Simulation summary

Q: What does DFT (PBEsol) give for ordered HgS0.5Se0.5 (space group #156) (+2% strain along [0001], no Poisson relaxation)?
A: The lowest optical phonon frequency at Γ (imaginary shown as negative) is 23.14 cm^-1.

Q: What does PET-OMat-S (machine-learned potential) give for AlBNP (space group #156) ((0001) in-plane biaxial strain of -2%)?
A: The volume is 11 Å³ per atom.

Q: What does vdW-DF-C09 give for SnPbS2 (space group P4/mmm)?
A: The calculated VBM–CBM gap is 0.0 eV.
Measurements on SnPbS2 (Pnma) find an optical gap of 1.05 eV.

Q: What does DFT (PBEsol) give for ordered Sn0.2Si0.8C (space group #160) (-1.5% axial strain in the [11-20] direction)?
A: The effective mass of electrons is 0.38 m_e.